Calculated properties

crystal & space group & case & functional & remark & surface energy γ [J m⁻²] \\
\hline
WMoC$_{2}$ & P$\bar{6}$m2 & (11$\bar{2}$0) facet, 7.2 Å thick & BLYP & doubtful: it includes the strain energy of another functional's geometry & 2.98 \\